First-principles data

formula  space group  theory  result
triclinic WScY₅O₁₂  P1  HSE06  average distance from Y to its 6 nearest neighbors 2.284 Å
β-yttrium disilicate  -  PBEsol  average distance from Y to its 6 nearest neighbors 2.258 Å
monoclinic Sc₅Y₃Sr₄O₁₆  Pm  r²SCAN  average distance from Y to its 6 nearest neighbors 2.264 Å; average distance from Sc to its 6 nearest neighbors 2.159 Å
monoclinic In₅YO₉  Cm  r²SCAN  average distance from Y to its 6 nearest neighbors 2.282 Å; average distance from In to its 6 nearest neighbors 2.231 Å
orthorhombic Co₄Y₃La  Imm2  r²SCAN  average distance from Y to its 6 nearest neighbors 2.913 Å
monoclinic LuY₃B₄  Cm  r²SCAN  average distance from Y to its 6 nearest neighbors 2.686 Å; average distance from Lu to its 6 nearest neighbors 2.628 Å
monoclinic La₂YLuPSbBi₂  Pm  r²SCAN  average distance from Y to its 6 nearest neighbors 3.176 Å; average distance from Lu to its 6 nearest neighbors 3.118 Å